Calculated properties

Calculations on ScNi2Ga (Fm-3m) with r2SCAN meta-GGA (remark: not checked against measurements) yield a square of the Drude plasma energy, (ħω_p)² of 29.0 eV².
With RPBE//rev-vdW-DF2, we obtain for CH3CH(CH3)NH2 on the mixed nickel/silicon-terminated NiSi (111) surface (remark: the same calculation in rev-vdW-DF2 missed its lab check on binding energies) an adsorption Gibbs free energy ΔG_ads(T, p) at T = 200 °C and p = 10 Pa, harmonic approximation of 0.53 eV, an adsorption Gibbs free energy ΔG_ads(T, p) at T = 300 °C and p = 10 Pa, harmonic approximation of 0.79 eV and an adsorption Gibbs free energy ΔG_ads(T, p) at T = 400 °C and p = 10 Pa, harmonic approximation of 1.04 eV.
With r2SCAN meta-GGA, we obtain for the recoil ejection of NH2 from the surface of Si(100)-(2×1), with one NH2 and one H on each dimer, and every NH2 on the same side of the row (kick along the outward normal to the group NH2 as a whole, which has 1 N-Si bond to the surface and whose N lies 0.61 Å below the highest atom, 1.18 nm² cell at 0 K) (remark: on a coarse k-mesh that may miss the band edges) a computed pre-kick E_gap of the slab of 1.55 eV.
With PBE0-D3(BJ)/SMD//B3LYP-D4 with no outer waters, we obtain for the aqueous conversion of [Co(C2H4NO2)(H2O)4]⁺ (octahedral, quartet, ligand bound by 1 amine N and 1 carboxyl O) to [Co(C2H4NO2)(H2O)5]⁺ (octahedral, quartet, ligand bound by 1 carboxyl O) (balanced by liquid water; ligand, in any protonation state: glycinate) (remark: not checked against measurements) a ΔG° at 25 °C of 40.3 kJ/mol.
Calculations on aniline adsorbed on amorphous Al2O3 with 7.2 OH per 100 Å² of surface (1.11 nm² cell) with ωB97M-V//r2SCAN+rVV10 (remark: not checked against measurements; one patch of a glass that a learned potential made; the slab has a lower form) yield a molecular adsorption energy, E(surface + molecule) − E(surface) − E(molecule) of -1.55 eV.
With r2SCAN+rVV10, we obtain for RuO4 adsorbed on a full inhibitor layer of benzotriazole (bound by benzotriazole + NH2* → C6H4N3* + NH3; 3.4 per nm²) on amorphous Si3N4 with 4.3 NH2 and 4.3 NH per nm² (1.16 nm² cell) (remark: not checked against measurements; one patch of a glass that a learned potential made; the slab has a lower form) a molecular adsorption energy, E(surface + molecule) − E(surface) − E(molecule) of -0.73 eV.
With HSE06 on r2SCAN+rVV10 geometries, we obtain for the Hf-on-Nb substitutional defect at the 180° ferroelectric domain wall parallel to (11-20) in R3c LiNbO3 (the Y wall, charge -1, defect at (0, 0, 0) of the non-polar parent's rhombohedral cell, one defect per 82 Å² of wall) (remark: not checked against measurements) a domain-wall motion barrier without the defect, for the same wall area of 0.219 eV.
Calculations on Au_Ga in monoclinic Ga2O3 (in its lowest form at each charge) with HSE06 hybrid DFT (remark: the supercell may bias an open shell's anisotropy; not checked against measurements) yield an ε(+1/0) − E_VBM at ΔV/V = -1.5% (hydrostatic) of 2.028 eV, an ε(+1/0) − E_VBM at ΔV/V = +1.5% (hydrostatic) of 1.940 eV, a Fermi level above EV at which the stable charge state changes between +1 and 0, with -2% biaxial strain in the (001) plane of 2.083 eV, a Fermi level above EV at which the stable charge state changes between +1 and 0, with +2% biaxial strain in the (001) plane of 1.776 eV, a Fermi level above EV at which the stable charge state changes between +1 and 0, at -1% strain under uniaxial stress along [100] of 1.980 eV and a Fermi level above EV at which the stable charge state changes between +1 and 0, at +1% strain under uniaxial stress along [100] of 1.986 eV.